Simulation summary

ωB97M-V//r2SCAN+rVV10 predicts that the ligand transfer F* + AlF(CH3)2 → CH3* + AlF2(CH3), which hands CH3 to a top Si atom (originally bonded to 3 O and 1 F) on alpha-cristobalite SiO₂ (101) surface bearing 4.9 F per square nanometre (1.63 nm² surface cell) (remark: not checked against measurements) has an E_ads of the reactant prior to reaction (more negative = stronger binding) of -0.59 eV, an E_rxn, isolated reactants to isolated products of -0.63 eV, a reaction energy with products still adsorbed, relative to the separated reactants of -1.22 eV and a product desorption energy of 0.59 eV.

rev-vdW-DF2//r2SCAN+rVV10 gives the etch step (*Ge)GeH3 + HF(g) → *GeH + GeH3F(g) (HF breaking the last Ge-Ge back bond) on H-terminated Ge(111) (one H per surface Ge atom) (1.25 nm² surface cell) (remark: not checked against measurements) an E_ads = E(surface + reactant) − E(surface) − E(reactant) of -0.17 eV, an E(separated products) − E(separated reactants) of 0.15 eV, a relative energy of the adsorbed product state (separated reactants = 0) of -0.01 eV and a desorption energy of the gas-phase product of 0.16 eV.

HSE06-D3(BJ)//r2SCAN+rVV10 with a ωB97M-V cluster correction gives the etch step (*Si)2(*SiCl)SiCl + CF3(g) → (*Si)2SiCl(CF3) + *SiCl• (CF3• breaking the Si-Si dimer bond) on (2×1) Si(100) with one chlorine atom chemisorbed on each atom of the surface dimers (1.18 nm² surface cell) (remark: not checked against measurements) an E_ads = E(surface + reactant) − E(surface) − E(reactant) of -0.14 eV and a reaction energy from separated reactants to product of -0.36 eV.